First-principles data

BiAg$_{2}$F$_{6}$ (#12); r2SCAN; enthalpy of formation -1.8 eV/atom